Computed values

a-InGaZnO4 (cooling rate 270 K/ps), O atom (neighbours In at 2.12 Å (which has 4 O), In at 2.18 Å (5 O), In at 2.27 Å (5 O); 2.49 Å from the defect) with the most spin in its sphere at an O vacancy (charge +1; the missing O was bonded to 3 In and 1 Ga; nearest metals In at 1.5 Å, In at 2.1 Å, In at 2.4 Å, Ga at 2.8 Å and In at 3.6 Å) by r²SCAN (remark: not checked against measurements; a learned potential made the glass; this form is never the stable one in HSE06) → one-third of the trace of the ¹⁷O hyperfine tensor -96.0 MHz, principal ¹⁷O hyperfine coupling constant of smallest magnitude -67.0 MHz, oxygen-17 principal hyperfine parameter A of intermediate magnitude -68.0 MHz, largest-magnitude principal value of the ¹⁷O hyperfine tensor -154 MHz
amorphous SiO2 with 4.1 OH per nm², reaction O-H* + MoOCl4 → O-MoOCl3* + HCl at a full inhibitor layer of ethanol (bound by EtOH + OH* → C2H5O* + H2O; 3.4 per nm²), less one molecule per cell,, 1.45 nm² cell by r2SCAN+rVV10 (remark: an unconfirmed saddle; one patch of a glass that a learned potential made; the slab has a lower form) → reacting H···Cl separation at the transition state 1.69 Å, reacting Mo···O separation at the transition state 2.04 Å, smallest of 3 reacting O–H interatomic distances at the saddle point 1.06 Å, TS O–H distance (reacting, longest of 3) 1.39 Å, reacting Mo···Cl separation at the transition state 2.69 Å
dissociation step acacH(ad) → acac(ad) + H(ad) on the Ir(111) facet, Hacac: acetylacetone (enol), acac: acetylacetonate by rev-vdW-DF2 (remark: not checked against measurements) → reaction energy for separately adsorbed reactants and products -0.11 eV
Ru (P63/mmc, No. 194), lithium diffusing by the vacancy mechanism, replacing ruthenium, with a ruthenium-site vacancy as its partner by r²SCAN → Bader atomic charge of lithium in the transition-state configuration 0.82 e, magnetic moment of Li at the transition state 0.0 μB, saddle-point relaxation volume -4.5 Å³, shortest Li-Ru interatomic distance at the saddle point 2.39 Å